First-principles data

| formula | space group | theory | result |
|---|---|---|---|
| AsS2SeSn4 | P2/m, #10 | r²SCAN+rVV10 | imaginary part of the interband dielectric function at 0.5 eV 22; imaginary part of the interband dielectric function at 0.75 eV 6.5; imaginary part of the interband dielectric function at 1 eV 5.9; imaginary part of the interband dielectric function at 1.25 eV 7.8; imaginary part of the interband dielectric function at 1.5 eV 18; imaginary part of the interband dielectric function at 2 eV 43 |
| GaNiRhTi | I-4m2, #119 | r²SCAN | PDOS(EF) of titanium 3d orbitals per eV per atom of Ti 0.29; PDOS(EF) of nickel 3d orbitals per eV per atom of Ni 0.23; PDOS(EF) of rhodium 4d orbitals per eV per atom of Rh 0.13; PDOS(EF) of gallium 4s orbitals per eV per atom of Ga 0.003; PDOS(EF) of gallium 4p orbitals per eV per atom of Ga 0.13 |
| Cs4Au3Tl | Pmm2 | r²SCAN | Bader volume averaged over Cs sites 43.5 Å^3; Bader volume averaged over Au sites 42.1 Å^3; Bader volume averaged over Tl sites 45.9 Å^3 |
| O13Sc2Te5 | P-1, #2 | r²SCAN+rVV10 | VB1–VB2 splitting 0.01 eV |